Computed values

With r²SCANh, we obtain for kesterite Ag2ZnGeS4 (I-4) a volume of 21 Å³/atom.

With r2SCAN meta-GGA, we obtain for the (001) face of Ba4Cu3Mn2O4S4 (Ibam) a work function Φ of 4.9 eV.

With phonons at Γ and the response to a field (r²SCAN), we obtain for AgCuCdSiSe4 (I-4) a static dielectric constant ε_s (AMSET input) of 11.1 and a ħω_po of 21 meV.

With r²SCAN+rVV10, we obtain for Zr2PtSi2 (Immm) a shear modulus of elasticity of 107 GPa and an E of 267 GPa.

With Boltzmann equation in r²SCAN, we obtain for Mg2InN (P63/mmc) (remark: without scattering by electrons; metallic, and in good metals electrons carry most of the heat; the lattice part leaves out scattering by electrons, so may be too high) an electronic part of the thermal conductivity (WF law, r2SCAN, 300 K) of 18.00 W/(m K), a κ_L,max/κ_L,min at room temperature (r2SCAN, BTE) of 4.85, a smallest eigenvalue of the κ_L tensor at room temperature (r2SCAN-BTE) of 1.85 W/(m K) and an average lattice thermal conductivity at room temperature (r2SCAN) of 6.61 W/(m K).

Calculations on chalcopyrite silver gallium selenide with perturbation theory (r²SCAN) yield an electronic dielectric constant supplied to AMSET of 7.8.

With r²SCAN+D4, we obtain for zircon lutetium orthovanadate a maximum acousto-optic figure of merit M_2 for longitudinal waves of 3.42 10⁻¹⁵ s³/kg, a Brillouin figure (n⁷p²/ρv)_max of 207.2 10⁻⁹ m² s/kg, a mean refractive index change per unit pressure of 3.31 10⁻³ per GPa and a max. stress optical coefficient (SOC) of 13.1 per TPa.

With HSE06 with spin-orbit coupling where it matters, at 300 K, we obtain for AgGa2AsSe2 (I-4m2) a m*_DOS,h (HSE06) of 0.41 mₑ.